Computed values

1. a-HfO2 covered by Al3Ru: r²SCAN (remark: a learned potential made the glass; this method failed a lab check: effective work function on HfO₂) EWF 3.366 eV
2. LuTaO4(010) covered by Ag2SO4(111): r2SCAN+rVV10 with HSE06 band edges valence-band offset (Ag2SO4 minus LuTaO4) 1.84 eV, conduction-band offset (Ag2SO4 minus LuTaO4) -0.71 eV
3. In0.625Ga0.375P0.75Sb0.25/In0.5Al0.5P0.5Sb0.5 on InAs0.1875P0.8125(001): HSE06 + spin-orbit coupling conduction-band offset (In0.5Al0.5P0.5Sb0.5 minus In0.625Ga0.375P0.75Sb0.25) 0.570 eV, valence-band offset (In0.625Ga0.375P0.75Sb0.25 minus In0.5Al0.5P0.5Sb0.5) 0.014 eV, calculated Eg(In0.625Ga0.375P0.75Sb0.25) 0.848 eV, calculated Eg(In0.5Al0.5P0.5Sb0.5) 1.432 eV
4. AlP(110) on MgBr2(0001): r2SCAN+rVV10 work of separation 0.16 J/m2, shortest distance across the interface 3.61 Å, interface dipole barrier 0.13 eV
5. Ge1−xSnx (x = 0.03125)/GaAs on a (110) GaAs substrate: HSE06 + spin-orbit coupling (remark: this method failed a lab check: barrier for electrons) conduction-band offset (GaAs minus Ge0.96875Sn0.03125) 0.074 eV
6. W(110) deposited on TiO2-terminated cubic perovskite-structured SrTiO3(001): r2SCAN+rVV10 with HSE06 band edges n-type barrier height 0.15 eV
7. Mg(0001) deposited on Pb-terminated tetragonal perovskite-structured PbTiO3(100): r2SCAN+rVV10 (remark: this method failed its lab check) work of separation 0.74 J/m2, min(W_sep, 2γ_metal) 0.74 J/m2, contact angle θ 83 °
8. CrB4(101) on BaSe(100): r2SCAN+rVV10 with HSE06 band edges (remark: this method failed a lab check: a barrier's change between two metals on one substrate) n-type barrier height 1.01 eV, p-type barrier height 1.66 eV
9. Cmcm NiB(010) on P63/mmc InSe(0001): r2SCAN+rVV10 with HSE06 band edges (remark: this method failed a lab check: a barrier's change between two metals on one substrate) n-type barrier height 0.03 eV, p-type barrier height 1.09 eV
10. crystalline Ti3AlN4 on amorphous HfSiO4 with 4.5 O/nm² between them: r²SCAN (remark: a learned potential made the glass) Φm of the separated electrode 5.662 eV
11. Pnma TaVO5(100) on Fm-3m LiCl(100): r2SCAN+rVV10 work of separation 0.17 J/m2, shortest distance across the interface 2.07 Å, interface dipole barrier -0.48 eV
12. a-SiO2 covered by AuSc: r²SCAN (remark: a learned potential made the glass) EWF 3.462 eV, Φm of the separated electrode 3.130 eV, work of separation W_sep without relaxation 2.095 J/m2
13. Y3Si5 contact to Ge(001): r2SCAN with HSE06 band edges n-type barrier height 0.37 eV, p-type barrier height 0.28 eV
14. a-HfSiO4 covered by crystalline NbZrN2, with 2 interfacial O atoms per nm²: r2SCAN with HSE06 band edges (remark: a learned potential made the glass; doubtful) p-type barrier height 4.278 eV
15. a-Al2O3 covered by largely disordered Pd3Lu, with 7 interfacial O atoms per nm²: r²SCAN (remark: a learned potential made the glass; this method failed its lab check) EWF 5.283 eV
16. MgTi2O5(001) on AgCu2PS4(010): r2SCAN+rVV10 work of separation 0.41 J/m2, shortest distance across the interface 1.95 Å, interface dipole barrier -0.64 eV